DFT results

DD-RSH-CAM gives substitutional ruthenium on the hafnium site (Ru_Hf) in ferroelectric orthorhombic hafnium(IV) oxide a distance from the Ru atom to its nearest neighbour, O (charge +4) of 1.74 Å, a displacement of the Ru atom from the lattice site (charge +4) of 0.23 Å, a distance from the Ru atom to its nearest neighbour, O (charge +3) of 1.79 Å, a displacement of the Ru atom from the lattice site (charge +3) of 0.13 Å, a distance from the Ru atom to its nearest neighbour, O (charge +1) of 1.87 Å and a displacement of the Ru atom from the lattice site (charge +1) of 0.29 Å. r2SCAN gives substitutional ruthenium on the niobium site (Ru_Nb) in zeta-diniobium pentoxide a distance from the Ru atom to its nearest neighbour, O (charge +3) of 1.72 Å, a displacement of the Ru atom from the lattice site (charge +3) of 0.16 Å, a distance from the Ru atom to its nearest neighbour, O (charge +2) of 1.76 Å, a displacement of the Ru atom from the lattice site (charge +2) of 0.14 Å, a distance from the Ru atom to its nearest neighbour, O (charge -1) of 1.83 Å and a displacement of the Ru atom from the lattice site (charge -1) of 0.17 Å. r2SCAN gives Ru on W's site in WO3 in P21/c a distance from the Ru atom to its nearest neighbour, O (charge +2) of 1.71 Å, a displacement of the Ru atom from the lattice site (charge +2) of 0.12 Å, a distance from the Ru atom to its nearest neighbour, O (charge +1) of 1.70 Å, a displacement of the Ru atom from the lattice site (charge +1) of 0.07 Å, a distance from the Ru atom to its nearest neighbour, O (charge 0) of 1.74 Å and a displacement of the Ru atom from the lattice site (charge 0) of 0.09 Å. r2SCAN predicts that substitutional ruthenium on the barium site (Ru_Ba) in tetragonal barium metatitanate in P4mm (remark: the perfect host is probably unstable at 0 K) has a distance from the Ru atom to its nearest neighbour, O (charge +6) of 1.62 Å, a displacement of the Ru atom from the lattice site (charge +6) of 1.07 Å, a distance from the Ru atom to its nearest neighbour, O (charge +4) of 1.62 Å, a displacement of the Ru atom from the lattice site (charge +4) of 1.07 Å, a distance from the Ru atom to its nearest neighbour, O (charge +2) of 1.94 Å and a displacement of the Ru atom from the lattice site (charge +2) of 1.17 Å. DD-RSH-CAM predicts that substitutional ruthenium on the tantalum site (Ru_Ta) in ferroelectric lithium metatantalate has a distance from the Ru atom to its nearest neighbour, O (charge -3) of 2.07 Å and a displacement of the Ru atom from the lattice site (charge -3) of 0.12 Å. HSE06 gives the ruthenium interstitial (Ru_i) in tetragonal lead(II) titanate in P4mm a distance from the Ru atom to its nearest neighbour, O (charge +4) of 1.90 Å, a distance from the Ru atom to its nearest neighbour, O (charge +3) of 1.90 Å, a distance from the Ru atom to its nearest neighbour, O (charge +2) of 1.97 Å, a distance from the Ru atom to its nearest neighbour, O (charge +1) of 2.05 Å and a distance from the Ru atom to its nearest neighbour, O (charge 0) of 2.06 Å. HSE06 gives Ru on Ti's site in Pb2ZrTiO6 in R3m a distance from the Ru atom to its nearest neighbour, O (charge -4) of 1.88 Å and a displacement of the Ru atom from the lattice site (charge -4) of 1.00 Å. DD-RSH-CAM predicts that substitutional ruthenium on the aluminum site (Ru_Al) in rhombohedral perovskite lanthanum aluminium oxide has a distance from the Ru atom to its nearest neighbour, O (charge 0) of 1.99 Å, a displacement of the Ru atom from the lattice site (charge 0) of 0.00 Å, a distance from the Ru atom to its nearest neighbour, O (charge -1) of 2.06 Å and a displacement of the Ru atom from the lattice site (charge -1) of 0.00 Å. HSE06 gives substitutional ruthenium on the yttrium site (Ru_Y) in bixbyite yttrium sesquioxide (at the 8a Wyckoff position with 6 O nearest neighbours, average distance 2.28 Å) a distance from the Ru atom to its nearest neighbour, O (charge +2) of 1.98 Å, a displacement of the Ru atom from the lattice site (charge +2) of 0.00 Å, a distance from the Ru atom to its nearest neighbour, O (charge +1) of 2.06 Å, a displacement of the Ru atom from the lattice site (charge +1) of 0.00 Å, a distance from the Ru atom to its nearest neighbour, O (charge -1) of 2.26 Å and a displacement of the Ru atom from the lattice site (charge -1) of 0.00 Å. DD-RSH-CAM predicts that the ruthenium interstitial (Ru_i) in rhombohedral lithium metaniobate in R3c (remark: the guest may have taken a host atom's site) has a distance from the Ru atom to its nearest neighbour, O (charge +4) of 1.91 Å, a distance from the Ru atom to its nearest neighbour, O (charge +3) of 1.99 Å, a distance from the Ru atom to its nearest neighbour, O (charge +2) of 2.06 Å and a distance from the Ru atom to its nearest neighbour, O (charge +1) of 2.06 Å. HSE06 gives substitutional ruthenium on the zirconium site (Ru_Zr) in polar orthorhombic zirconium(IV) oxide a distance from the Ru atom to its nearest neighbour, O (charge -4) of 2.01 Å and a displacement of the Ru atom from the lattice site (charge -4) of 1.03 Å. HSE06 gives Ru on Sn's site in alpha-SnO in P4/nmm a distance from the Ru atom to its nearest neighbour, O (charge 0) of 2.02 Å and a displacement of the Ru atom from the lattice site (charge 0) of 0.59 Å. DD-RSH-CAM gives interstitial Ru in cubic SrTiO3 in Pm-3m a distance from the Ru atom to its nearest neighbour, O (charge +4) of 1.88 Å, a distance from the Ru atom to its nearest neighbour, O (charge +3) of 1.91 Å, a distance from the Ru atom to its nearest neighbour, O (charge +2) of 1.99 Å, a distance from the Ru atom to its nearest neighbour, O (charge +1) of 2.00 Å and a distance from the Ru atom to its nearest neighbour, O (charge 0) of 2.09 Å.